Calculated properties

PBE+D3(BJ) gives Li₂NaRbSe₄ (P6̄m2, hexagonal) (superlattice with a 1 + 1 repeat) a directionally averaged hole effective mass (harmonic mean) of 0.824 m_0. PET-OMat-S (machine-learned potential) gives BAlSbAs (Pm, monoclinic) (superlattice with a 1 + 1 repeat) a volume per atom of 21 Å3/atom. RPBE predicts that Fe₂Ru (Fmmm, orthorhombic) has a magnetization M of 2.0 μB/atom. DFT (PBEsol) predicts that Hf₂PbBaO₆ (P4/mmm, tetragonal) has a volume per atom of 14 Å3/atom.